Within GGA-PBEsol, Hg2Pb4Se5Te (P-3m1) is found to have a mean atomic volume of 27.2 Å³/atom.

InAgZr6 (Pm-3) was studied in r2SCAN+D3(BJ)-ATM, where its mean atomic volume equals 21.6 Å³/atom.

Within MACE-MPA-0 (machine-learned potential), HfO2 (Pa-3) (on the lattice of RuO2) is found to have a lowest q = 0 optical phonon frequency ν_opt (minus sign if imaginary) of -172.1 cm⁻¹.

Al2MgO4 spinel (Fd-3m) was studied in r²SCAN, where its lattice parameter along the a axis equals 8.084 angstrom, its volumetric mass density equals 3.577 g/cc, its mean nearest-neighbor separation equals 1.921 angstrom and its shortest interatomic distance involving Al equals 1.918 angstrom. In the lab, Al2MgO4 (Fd-3m) shows a = 8.08 Å and a density of 3.58 g/cm³ (293 K).

Within LDA, CdMg2P2 (P3m1) is found to have an electron effective mass of 0.23 m0.

InMgAgS3 (Cm) was studied in GGA-PBEsol, where its shear modulus (VRH average) equals 15.81 GPa, its isotropic Young's modulus in the Voigt–Reuss–Hill (VRH) scheme equals 43.61 GPa, its Poisson's ratio (Voigt–Reuss–Hill average) equals 0.379, its polycrystalline P-wave velocity equals 4.473 km s⁻¹ and its speed of sound (shear waves, polycrystal) equals 1.975 km s⁻¹.

Within GGA-PBEsol, HgZnSe2 (Cmmm) is found to have a mean atomic volume of 26.8 Å³/atom.

Within r²SCAN, Au2Zr8InMg (I4/mmm) (remark: without LO-TO splitting) is found to have a highest Γ-point phonon frequency of 259 cm⁻¹.

Within PET-MAD-S 1.6 (machine-learned potential), AgScSSe (R3m) is found to have a mean atomic volume of 22.4 Å³/atom.

Within EV93, Tl2LiRbBrCl3 (Pm) is found to have an electron effective mass of 0.94 m0.

Within r²SCAN, Pb3O4 (Pbam) (+1.5% uniaxial strain along [010]) is found to have an E_strain of 1.051 meV/atom and a stress along the uniaxial loading direction (positive for tension) of 1.291 GPa.

Within N12, HgMnSr2O2Se2 (Cm) is found to have an electron effective mass of 0.21 m0.

Within GW (G0W0 from HSE06), PbBa4O5 (I4) (+3% biaxial strain in the (001) plane, other dimensions held) is found to have a calculated smallest direct gap of 4.189 eV.

SrBaTe2 (R3m) was studied in PET-MAD-S 1.6 (machine-learned potential), where its stiffness matrix element C44 equals 20.39 GPa, its Poisson's ratio (Voigt–Reuss–Hill average) equals 0.272, its polycrystalline P-wave velocity equals 3.367 km s⁻¹, its speed of sound (shear waves, polycrystal) equals 1.883 km s⁻¹ and its Debye temperature (elastic) equals 181.5 K.

Within r²SCAN, YMg2 (Fd-3m) is found to have a room-temperature resistivity of 37.5 uOhm cm.

TiZrSn2Sb2 (P4mm) was studied in GGA-PBEsol, where its mean atomic volume equals 22.3 Å³/atom.

Within GGA-PBEsol, GaCuSe2 (I-42m) is found to have a total (electronic + ionic) dielectric constant of 12.0. As measured, GaCuSe2 (chalcopyrite, I-42d) has a static permittivity of 11 (300 K, directional average, (2 perpendicular + parallel)/3, IR reflectivity).

Within r2SCAN+rVV10, BiLaSr2O6 (R-3) (on the lattice of Ca2LaBiO6) is found to have a calculated smallest direct gap of 3.395 eV.

Zr4AuAlN2 (P-6m2) was studied in LDA, where its calculated band gap Eg equals 0.00 eV.

Within GGA-PBEsol, Ni3Co (R-3m) is found to have a polycrystalline P-wave velocity of 6.458 km s⁻¹, a speed of sound (shear waves, polycrystal) of 3.530 km s⁻¹ and a Debye temperature (elastic) of 537.4 K.

Hg4SSeTe2 (Amm2) was studied in GGA-PBEsol, where its incompressibility equals 48 GPa.

Within r²SCAN, La2SSeH2 (P-3m1) is found to have a volumetric mass density of 5.702 g/cc, a mean nearest-neighbor separation of 2.598 angstrom, a lattice parameter along the a axis of 4.090 angstrom, a unit-cell parameter c of 7.858 angstrom and an average distance from the La site to its 3 nearest neighbors of 2.361 angstrom.

SnTi3 (Pm-3m) (+0.5% uniaxial strain along [111]) was studied in WC, where its DOS near EF (about ±0.2 eV) equals 1.502 states/eV per atom.

Within HSE12s, IrTa (Cmmm) (on the lattice of VIr) (remark: without LO-TO splitting) is found to have a highest Γ-point phonon frequency of 285 cm⁻¹.